First-principles data

Within WC, a (101)-oriented surface of Ru₂PtGa₃ intermetallic (P4/mmm, no. 123) (d_slab = 8.6 Å) is found to have an electronic DOS in a window of about ±0.2 eV centered on the Fermi energy of 0.570 states/eV per atom.
A (101̄0)-oriented surface of BaCu₂Al intermetallic (R3̄m, no. 166) (d_slab = 7.4 Å) was studied in HSE06 hybrid DFT (remark: doubtful), where its electronic DOS in a window of about ±0.2 eV centered on the Fermi energy equals 0.404 states/eV per atom.
A (001)-oriented surface of Nb₂Co₇ intermetallic (C2/m, no. 12) (d_slab = 17.5 Å) was studied in BEEF-vdW, where its electronic DOS in a window of about ±0.2 eV centered on the Fermi energy equals 1.365 states/eV per atom, its spin polarisation near the Fermi level equals -48.58 % and its maximum local spin moment equals 1.469 μ_B.
A (001)-cut slab of Hf₂Sn intermetallic (approximately 14 Å thick, with Zr on the outermost Hf sites) was studied in TM, where its electronic DOS in a window of about ±0.2 eV centered on the Fermi energy equals 1.449 states/eV per atom.
the palladium gold tin antimonide PdAu₂Sn₂Sb₂ (C2/m, no. 12) was studied in HSE06 hybrid DFT, where its electronic DOS in a window of about ±0.2 eV centered on the Fermi energy equals 0.373 states/eV per atom.
Within DFT (PBEsol), a (100)-oriented surface of silver copper tin selenide Ag₂CuSnSe₄ (I4̄, no. 82) (d_slab = 8.8 Å) is found to have an electronic DOS in a window of about ±0.2 eV centered on the Fermi energy of 0.516 states/eV per atom.
A (101)-cut slab of ZrTiAg intermetallic (roughly 10 angstroms thick) was studied in BEEF-vdW, where its electronic DOS in a window of about ±0.2 eV centered on the Fermi energy equals 1.290 states/eV per atom.
Within r2SCAN meta-GGA, the scandium niobium germanide ScNbGe (I4/mmm, no. 139) is found to have an electronic DOS in a window of about ±0.2 eV centered on the Fermi energy of 0.977 states/eV per atom.
A (110)-cut slab of Sr₂MgAu intermetallic (~8 Å thick, indexed on the ordered crystal's axes, outermost Au replaced by Pt) was studied in v2-sregTM (remark: doubtful), where its electronic DOS in a window of about ±0.2 eV centered on the Fermi energy equals 0.726 states/eV per atom.
Within DFT (PBEsol), TiVAl₂ intermetallic (P4/mmm, no. 123) is found to have an electronic DOS in a window of about ±0.2 eV centered on the Fermi energy of 0.729 states/eV per atom and a mean Fermi speed of 3.246 10⁵ m/s.
Within HSE06 hybrid DFT, a (100)-oriented surface of Fe₅Rh intermetallic (C2/m, no. 12) (d_slab = 4.3 Å) is found to have an electronic DOS in a window of about ±0.2 eV centered on the Fermi energy of 0.180 states/eV per atom, a spin polarisation near the Fermi level of 44.84 % and a maximum local spin moment of 3.416 μ_B.
Within DFT (PBEsol), a (100)-oriented surface of zinc gallium tin antimonide ZnGaSnSb₃ (Imm2, no. 44) (d_slab = 8.8 Å) is found to have an electronic DOS in a window of about ±0.2 eV centered on the Fermi energy of 0.264 states/eV per atom.
The (101) surface of Pd3ZnIn2 (P4/mmm) (9.0 Å film) was studied in HSE06 hybrid DFT, where its electronic DOS in a window of about ±0.2 eV centered on the Fermi energy equals 0.309 states/eV per atom.
Within HSE06 hybrid DFT, a (100)-oriented surface of MgPt₅Al₂ intermetallic (I4/mmm, no. 139) (d_slab = 8.0 Å) is found to have an electronic DOS in a window of about ±0.2 eV centered on the Fermi energy of 0.318 states/eV per atom.
A (110)-oriented surface of Ti₃VFe₄ intermetallic (P4/mmm, no. 123) (d_slab = 6.1 Å) was studied in DFT (PBEsol), where its electronic DOS in a window of about ±0.2 eV centered on the Fermi energy equals 1.040 states/eV per atom, its spin polarisation near the Fermi level equals -26.47 % and its maximum local spin moment equals 0.724 μ_B.
Within DFT (PBEsol), the (100) surface of MoRh2Cu (I4/mmm) (3.8 Å film) is found to have an electronic DOS in a window of about ±0.2 eV centered on the Fermi energy of 1.417 states/eV per atom.
ScRhPtIn intermetallic (I4̄m2, no. 119) was studied in optB88-vdW, where its electronic DOS in a window of about ±0.2 eV centered on the Fermi energy equals 0.304 states/eV per atom and its mean Fermi speed equals 6.673 10⁵ m/s.
Within HISS, the (100) surface of CaRuSn (P4/nmm) (6.8 Å film) is found to have an electronic DOS in a window of about ±0.2 eV centered on the Fermi energy of 0.389 states/eV per atom.
Within DFT (PBEsol), a (110)-oriented surface of Mg₅AgIn₄ intermetallic (P4/mmm, no. 123) (d_slab = 4.6 Å) is found to have an electronic DOS in a window of about ±0.2 eV centered on the Fermi energy of 0.493 states/eV per atom.
Within r2SCAN meta-GGA, a (112̄0)-oriented surface of NbAu₂ intermetallic (P6/mmm, no. 191) (d_slab = 6.9 Å) is found to have an electronic DOS in a window of about ±0.2 eV centered on the Fermi energy of 0.907 states/eV per atom.
La₂Mg₂Sb₂N (I4/mmm, no. 139) was studied in r²SCAN+SOC, where its electronic DOS in a window of about ±0.2 eV centered on the Fermi energy equals 0.330 states/eV per atom.
A nanosheet of OsOCl₂ (Immm, no. 71) (2-layer) was studied in r²SCAN+D3(BJ), where its electronic DOS in a window of about ±0.2 eV centered on the Fermi energy equals 0.216 states/eV per atom.
A (101)-oriented surface of Y₃PdCu₂ intermetallic (P4/mmm, no. 123) (d_slab = 9.8 Å) was studied in WC, where its electronic DOS in a window of about ±0.2 eV centered on the Fermi energy equals 0.947 states/eV per atom.
Within vdW-DF2, a nanosheet of ReMoS₃Te (Pm, no. 6) (3-layer) (remark: doubtful: the cells may differ in a second way, such as a distortion that only some of them made, so their differences needn't come from the stated change) is found to have an electronic DOS in a window of about ±0.2 eV centered on the Fermi energy of 0.635 states/eV per atom.
The (110) surface of Co2Ni3 (I4/mmm) (6.9 Å film) was studied in DFT (PBEsol), where its electronic DOS in a window of about ±0.2 eV centered on the Fermi energy equals 1.236 states/eV per atom, its spin polarisation near the Fermi level equals -73.71 % and its maximum local spin moment equals 1.908 μ_B.
The (001) surface of Au6Ag5In (Immm) (18.2 Å film) was studied in HSE06 hybrid DFT, where its electronic DOS in a window of about ±0.2 eV centered on the Fermi energy equals 0.241 states/eV per atom.
A (110)-oriented surface of Ta₃Mo₂ intermetallic (I4/mmm, no. 139) (d_slab = 4.5 Å) was studied in HSE06 hybrid DFT (remark: doubtful), where its electronic DOS in a window of about ±0.2 eV centered on the Fermi energy equals 0.730 states/eV per atom.
Within MS-B86bl, a (100)-oriented surface of MoRh₄Pt₄ intermetallic (I4/mmm, no. 139) (d_slab = 16.3 Å) is found to have an electronic DOS in a window of about ±0.2 eV centered on the Fermi energy of 1.120 states/eV per atom.
The (110) surface of Nb4VIr5 (P4/mmm) (8.0 Å film) was studied in r²SCAN+SOC, where its electronic DOS in a window of about ±0.2 eV centered on the Fermi energy equals 1.030 states/eV per atom.
Within DFT (PBEsol), a ThCr2Si2-type Co₂LaP₂(101) slab (d_slab = 3.5 Å) is found to have an electronic DOS in a window of about ±0.2 eV centered on the Fermi energy of 0.939 states/eV per atom, a spin polarisation near the Fermi level of -36.52 % and a maximum local spin moment of 0.290 μ_B.
A (112̄0)-oriented surface of RuNi₂Cu₂ intermetallic (R3̄m, no. 166) (d_slab = 6.4 Å) was studied in r2SCAN meta-GGA, where its electronic DOS in a window of about ±0.2 eV centered on the Fermi energy equals 0.846 states/eV per atom, its spin polarisation near the Fermi level equals -24.99 % and its maximum local spin moment equals 0.708 μ_B.
Within DFT (PBEsol), the calcium iridium nickel phosphide CaIrNiP₂ (I4̄m2, no. 119) is found to have an electronic DOS in a window of about ±0.2 eV centered on the Fermi energy of 0.619 states/eV per atom, an elastic constant C11 of 233.2 GPa, an elastic constant C12 of 68.32 GPa, an elastic constant C13 of 102.2 GPa, an elastic constant C33 of 245.4 GPa and an elastic constant C44 of 79.65 GPa.